DFT results

| formula | case | functional | remark | height above the adsorbate-free surface's top heavy atom [Å] |
|---|---|---|---|---|
| clean (-111)-oriented monoclinic ZrO2 surface | Cl atom (bonded to Si, and to Zr of the surface; Cl-Si 2.15 Å, Cl-surface Zr 2.81 Å) of intact adsorbed SiHCl3, 0.75 nm⁻² coverage | r²SCAN+rVV10 | at best metastable, as a reacted form is lower | 1.5 |